crystal; space group; system; theory; remark; result
Cs2LiLaCl6; P4/mmm; -2% biaxial strain in the (001) plane; GGA-PBE; -; "energy relative to the unstrained structure 4.398 meV atom⁻¹; mean in-plane stress (negative in compression) -0.833 GPa"
ordered Ba0.5Sr0.5Sb2O6; P2/m; uniaxial ε_[100] = +2.25%, ε_⊥ = 0; MACE-MPA-0 (machine-learned potential); -; "energy relative to the unstrained structure 5.097 meV atom⁻¹; uniaxial stress σ (positive in tension) 4.560 GPa"
C4 Nb1 Ti3; Pmmm; -1.2% isotropic strain within the (001) plane; GFN1-xTB (tight binding); -; "energy relative to the unstrained structure 4.294 meV atom⁻¹; mean in-plane stress (negative in compression) -6.372 GPa"
ordered Sn0.25Si0.75; R3m; uniaxial ε_[0001] = +3%, ε_⊥ = 0; PBEsol0; doubtful: it includes the strain energy of another functional's geometry; energy relative to the unstrained structure 10.27 meV atom⁻¹
Ba5 Bi3; P63/mcm; uniaxial ε_[1-100] = +2%, ε_⊥ = 0; PET-OMat-S (machine-learned potential); -; "energy relative to the unstrained structure 2.774 meV atom⁻¹; uniaxial stress σ (positive in tension) 0.932 GPa"
NaH; Fm-3m; +2% biaxial strain in the (001) plane; PBE+D3(BJ); -; "energy relative to the unstrained structure 1.900 meV atom⁻¹; mean in-plane stress (negative in compression) 1.091 GPa"
hexagonal-diamond Ge; -; -3% isotropic strain within the (0001) plane; PBE+rVV10L; -; "energy relative to the unstrained structure 22.52 meV atom⁻¹; mean in-plane stress (negative in compression) -5.278 GPa"
ordered Ge0.5Sn0.5TaC; P3m1; -1% isotropic strain within the (0001) plane; MACE-MPA-0 (machine-learned potential); -; "energy relative to the unstrained structure 1.939 meV atom⁻¹; mean in-plane stress (negative in compression) -1.862 GPa"
Sc2PbS4; Pnma; +3% uniaxial strain along [001], other dimensions held; GGA-PBE; -; "energy relative to the unstrained structure 6.853 meV atom⁻¹; uniaxial stress σ (positive in tension) 3.431 GPa"
C5 Ta4 W1; R-3m; -0.75% isotropic strain within the (0001) plane; MACE-MPA-0 (machine-learned potential); -; "energy relative to the unstrained structure 2.318 meV atom⁻¹; mean in-plane stress (negative in compression) -4.547 GPa"
Ba2 Nb1 O6 Ru1; P4/mmm; +1.6% isotropic strain within the (110) plane; MACE-MPA-0 (machine-learned potential); -; "energy relative to the unstrained structure 5.271 meV atom⁻¹; mean in-plane stress (negative in compression) 3.731 GPa"
C1 In1 Sc1 Ti1; P-6m2; +5.4% shear, axes [0001] and [11-20]; PET-OMat-S (machine-learned potential); -; "energy relative to the unstrained structure 7.831 meV atom⁻¹; τ 2.684 GPa"